Simulation summary

According to HSE06, cesium barium strontium chloride (Cs2BaSrCl6) in P4/m, #83 (remark: doubtful: the cell and its end members may not have kept one structure) has an energy of mixing from CsSrCl3 and CsBaCl3 in the P4/mbm structure of 4.089 meV/atom.